We ran GFN1-xTB (tight binding) on Al4GaP5 (space group Imm2, #44) and found that its V/N is 22 A^3/atom.